Calculated properties

compound, system, method, remark, barrier for the wall to step through the defect (easier direction) [eV], barrier for the wall to step through the defect (harder direction) [eV], highest overall climb for the wall to pass the defect (easier direction) [eV], highest overall climb for the wall to pass the defect (harder direction) [eV], barrier for the same area of wall without the defect [eV]
Sc replacing Al at the 180° (11-20) DW in wurtzite-phase AlN, "the armchair inversion boundary, charge 0, one defect per 107 Å² of wall, wall moving held flat", r²SCAN on r²SCAN+rVV10 geometries, not checked against measurements, 1.885, 1.885, 2.108, 2.108, 2.048